Calculated properties

[r2SCAN meta-GGA] P replacing Cu at the (211) twin in θ CuAl2, solute at the most compressed Cu site of the GB, 1 atom per 0.74 nm² (remark: not checked against measurements): segregation energy E_seg (zero: solute substituting in bulk CuAl2, negative: bound) = -0.05 eV